## gamma-Cu9In4, P = 10 GPa
PET-OMAD-S (machine-learned potential) results
volume: 13.3 Å³/atom

## In3Ga4BAs8 [P3m1]
DFT-PBEsol results
volume: 23.6 Å³/atom

## CrPd2 [No. 11]
PET-OMat-S (machine-learned potential) results
volume: 15.0 Å³/atom

## Sn2PbS3 [No. 139]
rVV10 results
volume: 26.2 Å³/atom